Calculated properties

Compound; Case; Functional; Remark; ²H quadrupole coupling constant C_Q [MHz]; ηQ
a-InGaZnO₄ (cooling rate 270 K/ps); "H atom (of a hydroxyl; nearest O at 0.977 and 2.14 Å; its O has In at 2.10 Å (which has 6 O), In at 2.13 Å (5 O)) at an O vacancy holding two H (charge +2; as one H on metal and a hydroxyl; the missing O was bonded to 3 Zn; nearest metals Zn at 1.8 Å, Zn at 2.2 Å, Zn at 2.5 Å, Zn at 3.2 Å and In at 3.7 Å)"; DFT-r2SCAN; "such values missed their lab check, which had only other elements; a learned potential made the glass"; 0.262; 0.06